Simulation summary

Compound; Space group; System; Functional; Remark; Substitution energy E_sub [eV]
15R-ZnS; R3m; point defect Bi_S (site 4 of 5), 1/20 substitution; r²SCAN; -; 3.96
HfZr₂S₆; P3̄m1; point defect Ti_Hf, 1/4 substitution; r²SCAN+D3(BJ); -; 1.21
Cd₂ZnTe₃; P3m1; point defect Mg_Zn, 1/4 substitution; SevenNet-l3i5+D3(BJ) (machine-learned potential); -; -0.89
antifluorite Ir₂P; -; point defect As_P, 1/8 substitution; r²SCAN; -; 1.34
WGeSi; Cm; point defect Bi_Si (next to 5 Ge and 5 W), 1/12 substitution; PET-OMat-S (machine-learned potential); -; 3.35
TiWN₂; P6̄m2; point defect Mn_W, 1/9 substitution; PBEsol; -; 1.08
Ba₃Si₄; P4₂/mnm; point defect La_Ba (site 2 of 3), 1/12 substitution; PBEsol; -; -0.62
ordered In₀.₂₅Ga₀.₃₇₅Al₀.₃₇₅N; Pm; point defect Ge_Al (site 2 of 3), 1/6 substitution; PBE; doubtful: it includes the strain energy of another functional's geometry; 3.47
AuSn₄; C2/c; point defect Sb_Sn, 1/24 substitution; r²SCAN; -; 0.15
Ga₂AlAs₃; I4̄m2; point defect Ni_Ga, 1/10 substitution; SevenNet-l3i5 (machine-learned potential); -; 1.28
ordered In₀.₇₅Ga₀.₂₅Te; I4̄2m; point defect Ge_Ga, 1/4 substitution; r²SCAN; -; 1.27
CsOs₂O₆; I4₁/amd; point defect H_O, 1/24 substitution; PBEsol; -; 2.32
MgTa2O6; P42/mnm; Hf substituting for Ta, 1 in 8; PBE; doubtful: it includes the strain energy of another functional's geometry; 0.54
ordered Hf₀.₅Ti₀.₅C; R3̄m; point defect Ta_Ti, 1/7 substitution; LDA; -; -0.18
FeSi-type RuSi; P2₁3; point defect Cu_Ru, 1/32 substitution; PBE; -; 1.13
c-BN; -; point defect As_N, 1/27 substitution; PBE+D3(BJ); doubtful: it includes the strain energy of another functional's geometry; 9.81
RhO₂; P4₂/mnm; point defect In_Rh, 1/8 substitution; PET-MAD-S 1.6 (machine-learned potential); -; -0.64
MgZn3S2Se2; P3m1; Cd substituting for Zn (next to 4 Se), 1 in 12; WC; doubtful: it includes the strain energy of another functional's geometry; 0.37
YGa₂N₃; P3m1; point defect Al_Ga (site 2 of 2), 1/8 substitution; r²SCAN; -; -1.74
CoNi3Si8; P4/mmm; Fe substituting for Ni (site 2 of 2), 1 in 12; LDA; -; -0.85
InGaScSb₃; I4mm; point defect Cd_In, 1/5 substitution; r²SCAN; -; 0.29
W3MoSi8; Pmmm; Ni substituting for Si (next to 1 Mo, 5 Si and 4 W), 1 in 16; PBE; -; 1.35
β-NaS; P63/mmc; P substituting for S, 1 in 16; PBE; -; 1.67
hcp Hf; -; point defect Zr_Hf, 1/36 substitution; SCAN; doubtful: it includes the strain energy of another functional's geometry; 0.02